First-principles data

| compound | space group | case | theory | remark | theoretical VBM–CBM gap [eV] | observed |
|---|---|---|---|---|---|---|
| KH₂PO₃S | Cm | +2% biaxial strain in the (100) plane | HSE06@PBE | - | 5.90 | - |
| CoP₄ | Immm | at 12 GPa | DFT (LDA) | - | 0.00 | - |
| 1T-SnSe₂ | - | - | rev-vdW-DF2 | - | 0.19 | band gap 1.03 eV (n-type) |
| SnCSi2O8 | C2 | - | HSE06@PBE | - | 4.76 | - |
| SbInS2Te | Imm2 | on the lattice of SbGaS2Te | DFT-PBE | doubtful: the gap is so narrow that the bands may be crossed or inverted | 0.14 | - |
| Cs₂S | P6₃/mmc | on the lattice of Cs2Se | revPBE | - | 2.25 | - |
| ordered IrGe₀.₄Si₀.₆ | P4/mmm | - | DFT (r2SCAN) | - | 0.00 | - |
| SBr | Aea2 | - | rev-vdW-DF2 | - | 1.57 | - |
| In2S3 | R-3c | - | hybrid DFT (HSE06) | - | 1.20 | In2S3 (β, I41/amd): band gap 2.1 eV (indirect) |
| GaB₄N₅ | R3m | +2% biaxial strain in the (10-10) plane | DFT-PBEsol | - | 1.85 | - |
| ordered Sn₀.₅Ge₀.₂₅Si₀.₂₅ | C2/m | +1.5% biaxial strain in the (100) plane | hybrid DFT (HSE06) | doubtful: the step to a band edge, which was taken from another method's bands, may not hold here | 0.00 | - |
| In₂Sn₂Ni₃ | C2/m | - | DFT-PBEsol | - | 0.00 | - |